Simulation summary

Within r²SCAN, the Ni₂CuSn₄ (10-11) surface in R-3m, rhombohedral (10.7 Å film) is found to have a density of electronic states g(E) within roughly 0.2 eV on either side of the Fermi level of 0.377 states/eV per atom. Oxygen-site nitrogen (N_O) (site 1 of 3) in Ruddlesden-Popper Sr₃Fe₂O₇ (1 in 28) was studied in optB88-vdW (remark: doubtful: it includes the strain energy of another functional's geometry), where its substitution energy E_sub equals 3.9 eV. Within B3LYP, thallium-site cadmium (Cd_Tl) in TlCuHfSe₃ in Cmcm, orthorhombic (25% Cd) (remark: doubtful) is found to have a net magnetic moment of the simulation cell (spin only) of 0.500 Bohr magnetons and a maximum spin magnetic moment on a single atom of 0.135 Bohr magnetons. Within GW (G0W0@HSE06), MgZnSi2P4 in I-4 is found to have a calculated maximum gap around the Fermi energy of 2.181 eV and a calculated energy gap between occupied and unoccupied states of 2.181 eV. Mg₁₂S₁₀TeSe in C2, monoclinic was studied in TPSS, where its electron effective mass equals 0.28 m_e. the α′-Ag₃In (311) surface (7.5 Å film) was studied in WC, where its work function φ equals 4.2 eV. Within GGA-PBEsol, gold-site beryllium (Be_Au) in L12-ordered Au₃Cu (1 in 24) is found to have a density of electronic states g(E) within roughly 0.4 eV on either side of the Fermi level of 0.310 states/eV per atom. Within HSE, La₄PSe₃ in I4/mmm, tetragonal is found to have a formation enthalpy of -2.2 eV/atom. YPtAu₂ in I4/mmm, tetragonal was studied in GGA-PBEsol, where its formation enthalpy equals -0.8 eV/atom. the CuZn₃Ga (010) surface in Cmcm, orthorhombic (23.0 Å film) was studied in optPBE-vdW (remark: doubtful: it includes the strain energy of another functional's geometry), where its surface energy σ equals 0.9 J m-2. Cobalt-site gold (Au_Co) (next to 10 Co and 2 Cu) in Co₆Cu in C2/m, monoclinic (1 in 30) was studied in MACE-MPA-0 (machine-learned potential), where its substitution energy E_sub equals 0.8 eV. A neutral tin vacancy (V_Sn) (site 3 of 3) in Sn₄Ge₄SSe₇ in Pm, monoclinic (32-atom cell) was studied in rev-vdW-DF2, where its calculated maximum gap around the Fermi energy equals 0.222 eV and its calculated energy gap between occupied and unoccupied states equals 0.222 eV.